{"compound": "BiSnF₅", "space_group": "Cm, #8", "method": "r2SCAN", "electron DOS effective mass [mₑ]": 1.4, "electron effective density of states (Nc) at 300 K [cm^-3]": 4.3e+19, "E_CB2 − E_CB1 [eV]": 0.18, "effective hole mass [mₑ]": 2.7, "density of states effective mass of holes [mₑ]": 5.5, "effective DOS Nv (T = 300 K) [cm^-3]": 3.3e+20}